Computed values

* an O vacancy with added H near the interface of amorphous ZrO2 on amorphous Al2O3, 0.1 Å into the amorphous Al2O3 from interface 1: HSE (remark: one site in one model; the glass itself may hold the carrier; includes a wider rearrangement of the stack; this method missed its lab check) 0/-1 CTL referenced to the VBM of amorphous ZrO2 4.62 eV